DFT results

LiZn (space group P42/mmc) / PBE+D3(BJ) (remark: doubtful: it includes the strain energy of another functional's geometry) / total energy with respect to the Fd-3m-ordered phase 43.58 meV per atom